First-principles data

Task: estimate the RPBE result for the Li4Rh4Pd8Ge3Si3(1 0 0) surface [C2/m].
Answer: adsorption energy of whole CO2 in RPBE -0.14 eV

Task: estimate the RPBE result for the LaMo6Se6S2(11-20) surface [R-3].
Answer: adsorption energy of whole CO2 in RPBE -0.17 eV

Task: estimate the RPBE result for the CaBe2Ge2-type LaNi2As2(1 1 2) surface.
Answer: adsorption energy of whole CO2 in RPBE -0.69 eV

Q: What does RPBE give for the FeAlCrO4(1 1 0) surface [P4122]?
A: The adsorption energy of whole CO2 in RPBE is -0.07 eV.

Task: estimate the RPBE result for the YPt3Cu6Au3(0 0 1) surface [Imm2].
Answer: adsorption energy of whole CO2 in RPBE -0.47 eV

Task: estimate the RPBE result for the Na2Pd2In(0001) surface [P-3m1].
Answer: adsorption energy of whole CO2 in RPBE -0.77 eV

Task: estimate the RPBE result for the ZnCr2O4(1 0 0) surface [Fd-3m].
Answer: adsorption energy of whole CO2 in RPBE -0.09 eV